DFT results

ordered Mg<sub>0.25</sub>Hg<sub>0.5</sub>Cd<sub>0.25</sub>Se [I-42m, No. 121] was studied in HSE06 with independent particles, where its HSE06 high-frequency dielectric constant in the independent-particle approximation equals 6.50 and its HSE06 absorption coefficient at 248 nm equals 40.98 per μm.

Within HSE06 with independent particles, Na<sub>3</sub>Mg<sub>2</sub>SbS<sub>6</sub> [C2/m, No. 12] is found to have a HSE06 high-frequency dielectric constant in the independent-particle approximation of 5.10 and a HSE06 absorption coefficient at 248 nm of 6.05 per μm.